{"formula": "Lu6Se5", "sg": "C2/m", "xc": "AM05", "near-Fermi-level density of states (DOS, window half-width ≈ 0.4 eV) [states/eV per atom]": 0.514}